Calculated properties

We ran ωB97M-V/SMD//B3LYP-D4 on aqueous Si-N acid hydrolysis of Si(NH₂)₂(OH)-NHSiH₃ (SiN cluster model) with H₃O⁺ (with 3 extra explicit water molecules and 1 M etchant, via an associative route) (remark: this method missed its lab check) and found that its Gibbs free energy of association of the separated reactants into the reactant complex at 25 °C is -17.6 kJ/mol, its activation free energy from the separated reactants to the first transition state (Si–O bond formation) at 25 °C is 0.7 kJ/mol, its Gibbs free energy at 25 °C of adduct intermediate Int1 referenced to the infinitely separated reactants is -18.0 kJ/mol, its Gibbs energy ΔG at 25 °C of transition state 2 (3 hydrogen transfers) referenced to infinitely separated reactants is 1.2 kJ/mol, its ΔG of the second intermediate vs. separated reactants (adduct, 25 °C) is -64.4 kJ/mol and its ΔG(TS3, Si–O formation) vs. separated reactants at 25 °C is -18.1 kJ/mol.